When an O atom (bonded to 3 In; 3.68 Å from the defect) at an O vacancy with one H 3.4 Å away (charge -1; as H on metal; the missing O was bonded to 3 In and 1 Zn; the metals nearest to the vacant site are In at 1.7 Å, In at 2.0 Å, In at 2.4 Å, In at 2.5 Å and Zn at 3.7 Å) in amorphous In-Zn oxide (In:Zn = 5:1) is calculated with HSE06 on r²SCAN geometries (remark: such values missed their lab check; a learned potential made the glass; the structure isn't a minimum in HSE06; it may ionize in a larger cell; metals trap two of the electrons, and in HSE06 such forms are almost never as stable as charge +1), the ¹⁷O quadrupolar coupling constant C_Q is 5.50 MHz.
We ran LAK on r²SCAN geometries on an O atom (bonded to 2 Ga and 1 Zn at 1.82 to 1.93 Å) in amorphous gallium zinc oxide with an atomic Ga:Zn ratio of 1:1 (defect-free, quenched sample 5) (remark: such values missed their lab check; a learned potential made the glass; the sign means little, as η is near 1) and found that its ¹⁷O quadrupolar coupling constant C_Q is 4.40 MHz.
When an O atom (bonded to 2 In and 2 Zn; 3.58 Å from the defect) at an O vacancy holding two H (charge +2; as one H on metal and a hydroxyl; the missing O was bonded to 3 In and 1 Zn; nearest metals Zn at 1.7 Å, In at 2.0 Å, In at 2.6 Å, In at 3.0 Å and In at 3.6 Å) in amorphous indium zinc oxide with an atomic In:Zn ratio of 1:3 is calculated with LAK on r²SCAN geometries (remark: such values missed their lab check; a learned potential made the glass), the ¹⁷O quadrupolar coupling constant C_Q is -1.96 MHz.
When an O atom (bonded to 1 In, 1 Ga and 1 Zn; 2.78 Å from the defect) at an O vacancy (charge +2; the missing O was bonded to 1 Ga and 3 Zn; nearest metals Zn at 2.4 Å, Zn at 2.5 Å, Zn at 2.6 Å, Ga at 2.7 Å and In at 3.1 Å) in amorphous oxide with a metal composition of In:Ga:Zn = 3:2:1 is calculated with HSE06 on r²SCAN geometries (remark: such values missed their lab check; a learned potential made the glass), the ¹⁷O quadrupolar coupling constant C_Q is 3.32 MHz.
We ran r²SCAN on an O atom (bonded to 4 In; 2.86 Å from the defect) at interstitial H (charge -1; as a hydroxyl; nearest metals Ga at 2.4 Å, Zn at 2.5 Å, In at 2.6 Å, In at 2.8 Å and In at 2.9 Å) in amorphous oxide with a metal composition of In:Ga:Zn = 3:1:1 (remark: such values missed their lab check; a learned potential made the glass; it may ionize in a larger cell; metals trap two of the electrons, and in HSE06 such forms are almost never as stable as charge +1; includes a lasting rearrangement of the glass; the sign means little, as η is near 1) and found that its ¹⁷O quadrupolar coupling constant C_Q is 2.75 MHz and its electric-field-gradient (EFG) asymmetry η is 0.96.
We ran LAK on r²SCAN geometries on an O atom (bonded to 1 In and 2 Ga; 2.26 Å from the defect) at interstitial H (charge -1; as a hydroxyl; nearest metals Ga at 2.6 Å, Ga at 2.7 Å, Ga at 2.8 Å, Ga at 2.9 Å and Ga at 3.0 Å) in amorphous indium gallium oxide with an atomic In:Ga ratio of 1:5 (remark: such values missed their lab check; a learned potential made the glass; metals trap two of the electrons, and in HSE06 such forms are almost never as stable as charge +1; includes a lasting rearrangement of the glass) and found that its ¹⁷O quadrupolar coupling constant C_Q is 4.50 MHz.
We ran r²SCAN with semicore states on an O atom (bonded to 3 In at 2.05 to 2.17 Å) in amorphous indium gallium oxide with an atomic In:Ga ratio of 2:1 (defect-free, quenched sample 6) (remark: such values missed their lab check; a learned potential made the glass) and found that its ¹⁷O quadrupolar coupling constant C_Q is 3.68 MHz.
When an O atom (bonded to 2 In and 2 Zn; 2.13 Å from the defect) at interstitial H (charge +1; as a hydroxyl; nearest metals Zn at 2.4 Å, In at 2.6 Å, Zn at 2.8 Å, In at 2.9 Å and In at 2.9 Å) in amorphous indium zinc oxide with an atomic In:Zn ratio of 2:1 is calculated with HSE06 on r²SCAN geometries (remark: such values missed their lab check; a learned potential made the glass), the ¹⁷O quadrupolar coupling constant C_Q is 3.84 MHz.